DFT results

H interstitial defect in amorphous InGaZnO₄, cooling rate = 3 K/ps / DD-PBE0 (remark: a learned potential made the glass; not checked against measurements; some of its traps are shallow in r2SCAN, and may ionise in a larger cell) / sample-to-sample standard deviation of the ε(+1/-1) charge transition level, each charge state at its most stable site: 0.11 eV